amorphous InGaZnO4 (cooled at 3 K/ps), H atom (neighbours Zn at 1.62 Å (which has 3 O), Zn at 1.69 Å (4 O); nearest O at 2.44 and 2.44 Å) at interstitial H (charge -1; as H on metal; nearest metals Zn at 1.6 Å, Zn at 1.7 Å, Ga at 2.7 Å, In at 2.9 Å and In at 3.3 Å)
functional: LAK on r2SCAN geometries
remark: such values missed their lab check, which had only other elements; a learned potential made the glass; usually not the lowest form at this charge
C_Q (e²qQ/h) of ²H: 0.049 MHz
EFG asymmetry parameter η: 0.87